PBE+D3 run on CdSnSiGeO7 in P1 (remark: doubtful: it includes the strain energy of another functional's geometry) finished: mixing energy relative to CdSnGe2O7 and CdSnSi2O7 in the C2 structure = 2.531 meV per atom